Calculated properties

Calculations on Ag incorporated on the Zr sublattice (Ag$_\text{Zr}$) in rock-salt ZrN (1 in 27) with r2SCAN+SOC yield a density of states N(E) averaged over approximately E$_F$ ± 0.4 eV of 0.285 states/eV per atom.